{"formula": "Ni24Pt5", "sg": "I-43m", "xc": "DFT (r2SCAN)", "Js [T]": 0.68, "spin polarization ratio at the Fermi level [%]": -75}
{"formula": "VPN3", "sg": "Amm2", "xc": "DFT (r2SCAN)", "Js [T]": 0.17, "spin polarization ratio at the Fermi level [%]": 13}
{"formula": "KAgPuSeS2", "sg": "P2_1/m", "xc": "r2SCAN+rVV10", "Js [T]": 0.30, "spin polarization ratio at the Fermi level [%]": 64}
{"formula": "CeSeS", "sg": "Immm", "xc": "DFT (r2SCAN)", "Js [T]": 0.12, "spin polarization ratio at the Fermi level [%]": 96}
{"formula": "Ni3IrPt4", "sg": "I4/mmm", "xc": "DFT (r2SCAN)", "Js [T]": 0.41, "spin polarization ratio at the Fermi level [%]": -44}
{"formula": "plutonium sesquiselenide", "sg": "Pnma", "xc": "r2SCAN+rVV10", "Js [T]": 0.91, "spin polarization ratio at the Fermi level [%]": 100}
{"formula": "KGd(CO3)F2", "sg": "Fddd", "xc": "DFT (r2SCAN)", "Js [T]": 0.77}
{"formula": "Sr3CaFe4O12", "sg": "Amm2", "xc": "r2SCAN+U", "Js [T]": 0.83, "spin polarization ratio at the Fermi level [%]": 100}
{"formula": "Li3CrNp2Se6", "sg": "C2/m", "xc": "DFT (r2SCAN)", "Js [T]": 0.47}
{"formula": "PuNi3-type GdFe3", "sg": "R-3m", "expt.": "saturation moment per atom 0.468 μB", "xc": "DFT (r2SCAN)", "Js [T]": 0.11, "spin polarization ratio at the Fermi level [%]": 54}
{"formula": "SrLaOsO6", "sg": "P-31c", "xc": "DFT (r2SCAN)", "Js [T]": 0.083, "spin polarization ratio at the Fermi level [%]": 100}
{"formula": "KAg2CrCl6", "sg": "R3", "xc": "r2SCAN+U+rVV10", "Js [T]": 0.14}
{"formula": "MnReF6", "sg": "R-3", "xc": "r2SCAN+U", "Js [T]": 0.21}
{"formula": "Fe2PdPt6", "sg": "C2/m", "xc": "DFT (r2SCAN)", "Js [T]": 0.78, "spin polarization ratio at the Fermi level [%]": -30}
{"formula": "Al2Am2SiO7", "sg": "P2_1", "xc": "DFT (r2SCAN)", "Js [T]": 1.00, "spin polarization ratio at the Fermi level [%]": 95}
{"formula": "Mn4O7", "sg": "P-1", "xc": "r2SCAN+U", "Js [T]": 1.48}
{"formula": "Ba4La4Cu4O9(BO3)3", "sg": "Pmm2", "xc": "r2SCAN+U", "Js [T]": 0.007, "spin polarization ratio at the Fermi level [%]": -26}
{"formula": "W2Fe3Ir4", "sg": "C2/m", "xc": "DFT (r2SCAN)", "Js [T]": 0.77, "spin polarization ratio at the Fermi level [%]": -28}
{"formula": "Y2Mn2Ni15", "sg": "R-3m", "xc": "DFT (r2SCAN)", "Js [T]": 0.73, "spin polarization ratio at the Fermi level [%]": -64}
{"formula": "Ti6NbAl5", "sg": "Cmmm", "xc": "DFT (r2SCAN)", "Js [T]": 0.037, "spin polarization ratio at the Fermi level [%]": 19}
{"formula": "La3Ag2In4", "sg": "C2/m", "xc": "DFT (r2SCAN)", "Js [T]": 0.038, "spin polarization ratio at the Fermi level [%]": 49}
{"formula": "MnSe2Br", "sg": "C2/m", "xc": "r2SCAN+rVV10", "Js [T]": 0.37, "spin polarization ratio at the Fermi level [%]": 73}
{"formula": "RbBe2MoF8", "sg": "R-3", "xc": "r2SCAN+U", "Js [T]": 0.21}
{"formula": "MnCu5Zn6", "sg": "Immm", "xc": "DFT (r2SCAN)", "Js [T]": 0.30, "spin polarization ratio at the Fermi level [%]": -13}